First-principles data

| formula | symmetry | method | result |
|---|---|---|---|
| trigonal Y$_3$Ga$_5$SiO$_{14}$ | P3, trigonal | r²SCAN | electronic permittivity 3.60; ionic permittivity 20.4; refractive index 1.90; birefringence 0.028; reflectance below the gap 0.096; electronic polarisability 30.3 Å³ per formula unit |
| orthorhombic MnInGaO$_4$ | Imma, orthorhombic | HSE06 | electronic permittivity 4.00; refractive index 2.00; birefringence 0.040; reflectance below the gap 0.111; electronic polarisability 9.88 Å³ per formula unit |
| double perovskite Sr2MgUO6 | - | HSE06 | electronic permittivity 3.65; refractive index 1.91; birefringence 0.016; reflectance below the gap 0.098; electronic polarisability 15.5 Å³ per formula unit |
| orthorhombic Rb$_2$ZnH$_4$ | Pnma, orthorhombic | HSE06 | electronic permittivity 2.87; refractive index 1.69; birefringence 0.004; reflectance below the gap 0.066; electronic polarisability 11.8 Å³ per formula unit |